Simulation summary

formula, symmetry, case, functional, result, experiment
Bi2Sb4SeTe8, Cm, -, DFT-LDA, computed smallest direct gap 0.223 eV, -
2H-SiC, P63mc, started as wurtzite, GGA-PBE, computed smallest direct gap 3.972 eV, "SiC (cubic, F-43m): smallest direct gap 6.0 eV (300 K)"
PdAuSn4Sb4, C222, -1.2% [010] uniaxial strain, GGA-PBEsol, volume 24.6 Å³ per atom, -
TaGe, P63/mmc, -, PW91, density of states within about 0.2 eV of the Fermi level 0.842 states/eV per atom; mean Fermi velocity 3.895 10⁵ m/s, -